RuCoSrGe2 [I-4m2], Ir at the Co position, on 1 of 5 sublattice sites by DFT (LDA) => density of states within about 0.4 eV of the Fermi energy 0.506 states/eV per atom
MoW5Ta [Fmm2] by DFT-PBEsol => density of states within about 0.4 eV of the Fermi energy 0.454 states/eV per atom
Heusler GaMnCo2, As at the Co position, on 1 of 16 sublattice sites by DFT-PBEsol (remark: doubtful) => density of states within about 0.4 eV of the Fermi energy 0.632 states/eV per atom
ZnNi4U [F-43m] by optPBE-vdW => density of states within about 0.4 eV of the Fermi energy 1.622 states/eV per atom
RhBaB [P4/nmm] by DFT-PBEsol => density of states within about 0.4 eV of the Fermi energy 0.617 states/eV per atom
In3Mg5Sr2 [P-4m2], neutral In-on-Mg antisite (site 1 of 4), 30 atoms/cell by DFT-PBEsol => density of states within about 0.4 eV of the Fermi energy 0.483 states/eV per atom
Mo3B4 [Immm] by DFT-PBEsol => density of states within about 0.4 eV of the Fermi energy 0.411 states/eV per atom
In4Ba3Ge2 [C2/m] by DFT-PBEsol => density of states within about 0.4 eV of the Fermi energy 0.351 states/eV per atom
Al5Ba3 [P6_3/mmc], Ge at the Al position (3-fold site), on 1 of 20 sublattice sites by DFT-PBEsol => density of states within about 0.4 eV of the Fermi energy 0.473 states/eV per atom
ZrRhGe [Pnma] by DFT-r2SCAN => density of states within about 0.4 eV of the Fermi energy 0.605 states/eV per atom
Sc2As [P4/nmm] by DFT-PBEsol => density of states within about 0.4 eV of the Fermi energy 0.772 states/eV per atom
D019 InTi3 [P6_3/mmc], Nb at the In position, on 1 of 6 sublattice sites by r²SCAN+SOC => density of states within about 0.4 eV of the Fermi energy 1.119 states/eV per atom
MnBi2Pd3O8 [P-1] by r²SCAN-L => density of states within about 0.4 eV of the Fermi energy 0.196 states/eV per atom, spin polarisation near the Fermi level -26.82 %, maximum local spin moment 2.658 Bohr magnetons
Sn4In2PdSr2 [I4/mmm], Ba at the Sr position, on 1 of 8 sublattice sites by r²SCAN+SOC => density of states within about 0.4 eV of the Fermi energy 0.467 states/eV per atom
NbW2Se6 [Cm] by HSE06+D3(BJ) => density of states within about 0.4 eV of the Fermi energy 0.281 states/eV per atom
In2Sc6O [Fm-3m], Cd at the In position, on 1 of 8 sublattice sites by DFT-HSE06 => density of states within about 0.4 eV of the Fermi energy 0.822 states/eV per atom